{"formula": "wurtzite AlN", "sg": "P6_3mc", "case": "Y substituting for Al paired with Zn substituting for Al, charge +1, spin 1, about C1 symmetry, nucleus: Al with 4 N at 1.87 to 1.91 Å, 4.61 Å from the atom with the most spin", "xc": "HSE", "²⁷Al quadrupolar coupling constant [MHz]": 5.09, "η_EFG": 0.35, "Voronoi spin population of the atom [electrons]": -0.004, "integrated s spin density inside the atomic PAW sphere [electrons]": -0.003, "integrated p spin density inside the atomic PAW sphere [electrons]": -0.004, "d-orbital spin population in the atom's PAW sphere [electrons]": 0.003}